Calculated properties

Compound, Symmetry, Case, Theory, Remark, Result, measured
MgTaRu2, P4/mmm, -, DFT-HSE06, -, Debye temperature ΘD from the average sound velocity 398.3 K, -
Ni2GeO4, Fd-3m, +3% uniaxial strain along [110], LDA+U, -, magnetic moment 0.57 μB per atom, -
CuFePb, P4/nmm, -, PET-OMat-S (machine-learned potential), -, lowest q = 0 optical phonon frequency ν_opt (minus sign if imaginary) 59.62 cm⁻¹, -
MgCd3Zn2S6, P3m1, -, DFT-PBEsol, -, formation energy -0.79 eV/atom, -
Pt2P, P4/mmm, -, SCAN, doubtful: it includes the strain energy of another functional's geometry, formation energy -0.30 eV/atom, -
Ta3Co4Ge2Si2, Immm, on the lattice of Zr3Co4Ge2Si2, DFT-PBEsol, -, bulk modulus B 160 GPa, -
zinc germanate, R-3, -, B3LYP, -, theoretical VBM–CBM gap 4.18 eV, band gap = 4.6 eV (willemite)
BaPrAlO4, Cmcm, -, DFT-HSE06, -, largest on-site spin moment 1.902 Bohr magnetons, -
ordered Cd0.5Hg0.5BeS2, I-42m, -, TPSS, doubtful: it includes the strain energy of another functional's geometry, formation energy -0.64 eV/atom, -
Ag5In2, P-1, on the lattice of Ag5Al2, SG4, -, density of states N(E) averaged over approximately EF ± 0.2 eV 0.240 states/eV per atom, -
Nb4W2CoCu, R-3m, -, DFT-PBEsol, -, elastic tensor component C13 154.4 GPa; elastic tensor component C33 335.5 GPa; elastic tensor component C44 65.49 GPa; largest on-site spin moment 0.985 Bohr magnetons; Poisson's ratio νH in the Hill approximation 0.353; polycrystalline longitudinal sound velocity 5.195 km s⁻¹, -
CoPd2PtNi4, P4/mmm, -, SevenNet-l3i5 (machine-learned potential), without LO-TO splitting, ω_max(Γ) 230 cm⁻¹, -
C18H12BrN3O3, P-1, -, DFT (LDA), -, theoretical minimum vertical band gap 2.160 eV, -
ordered AlSe0.5S0.5, -, "2D sheet, on the lattice of Ga2SeS", LDA+SOC, -, me* 0.47 m_e, -
In2Ga5PSb6, R3m, at 1.5 GPa, PET-OMAD-S (machine-learned potential), -, mean atomic volume 28.1 A^3/atom, -
AlB6N7, R3, -, GFN1-xTB (tight binding), -, direction-averaged hole mass mh (harmonic mean) 5.040 m_e; Hill-averaged shear modulus GH 59.90 GPa; Young's modulus (Voigt–Reuss–Hill average) 152.7 GPa; elastic tensor component C11 554.8 GPa; elastic tensor component C12 153.3 GPa, -